DFT results

crystal & space group & system & method & remark & result \\
\hline
HfCr$_{2}$C$_{2}$ & R$\bar{3}$m, no. 166 & - & MACE-MPA-0 (machine-learned potential) & - & volume 10.9 Å³/atom \\
Al5P2AsSb2 & Imm2 & at 1.5 GPa & TASK & - & mean electron mass 0.51 m_e \\
Fe$_{2}$Au$_{5}$Si & Pbam, no. 55 & - & MS0 & not the ground state & density of states within about 0.4 eV of the Fermi level 0.387 states/eV per atom; spin polarisation near the Fermi level -21.03 %; largest spin moment on one atom 2.934 μB \\
Co5CuAl4 & P4/mmm & - & PBEsol & - & net moment 0.07 μB/atom \\
Ti$_{6}$Co$_{5}$Ir & Immm, no. 71 & - & MACE-MPA-0 (machine-learned potential) & without LO-TO splitting & top optical phonon 296 cm-1 \\
Ta2NbB4 & Immm & - & r2SCAN & doubtful: it includes the strain energy of another functional's geometry & energy of formation -0.83 eV/atom \\
C$_{16}$H$_{20}$S$_{2}$ & P$\bar{1}$, no. 2 & under an applied pressure of 1 GPa & r2SCAN+D3(BJ) & - & lattice constant a 6.570 Å; lattice constant b 7.150 Å; lattice constant c 7.553 Å; density 1.426 g/cm³; mean distance to the nearest neighbour 1.154 Å; shortest distance from H to its first shell of neighbours 1.080 Å \\
D019 Ti$_{3}$In & P6$_{3}$/mmc, no. 194 & - & MS1 & - & reflectance at 589 nm 50.47 %; refractive index at 589 nm 2.951; extinction coefficient at 589 nm 2.867; refractive index at 193 nm 1.880; extinction coefficient at 193 nm 2.385 \\
AuGa$_{2}$PSe$_{2}$ & I$\bar{4}$m2, no. 119 & - & r2SCAN & - & volume 23.1 Å³/atom \\
Se$_{2}$S & P1, no. 1 & biaxial ε$_{∥}$ = -3.6%, (001) plane & rev-vdW-DF2 & - & hole mass (harmonic mean over directions) 0.585 m_e; energy relative to the unstrained cell 5.373 meV/atom; mean in-plane stress, positive in tension -0.868 GPa \\
zircon lutetium vanadate & - & [110] axis strained uniaxially by -1% & HLE16 & - & mean electron mass 1.62 m_e \\
Sr$_{3}$Sn$_{2}$GeF$_{18}$ & R32, no. 155 & - & PBEsol & - & volume 16.4 Å³/atom \\
Ga$_{2}$Se$_{2}$S & R3m, no. 160 & - & HSE06 & doubtful: it includes the strain energy of another functional's geometry & energy of formation -0.62 eV/atom \\
Ag$_{2}$HfSeO$_{6}$ & Fm$\bar{3}$m, no. 225 & - & HSE06 & doubtful & mean electron mass 0.45 m_e \\
Eu2H3Cl & P-3m1 & +2.4% biaxial strain in the (0001) plane, other dimensions held & PBEsol & - & mean distance to the nearest neighbour 2.494 Å; shortest distance from Cl to its first shell of neighbours 3.032 Å; longest distance from Cl to its first shell of neighbours 3.278 Å \\
CdSn$_{2}$ZnO$_{4}$ & Imm2, no. 44 & - & vdW-DF-cx & - & mean electron mass 0.75 m_e \\